[sX-LDA] hexagonal Ca3SeC3(11-20) slab in P-6m2, #187, 8.1 Å film: electron affinity χ = 2.36 eV